Computed values

Formula & Symmetry & System & Method & Result \\
\hline
Fe2P2O7 & C2/m & neutral O vacancy (site 1 of 3), 33-atom cell & SCAN0 & calculated electronic gap between occupied and empty levels 4.897 eV; total spin magnetic moment of the cell 24 μ_B; maximum local spin moment 3.754 μ_B \\
Rb₃LuF₆ & C2/m, no. 12 & (010) slab, 9.9 Å thick & DFT (r2SCAN) & calculated band gap 5.26 eV \\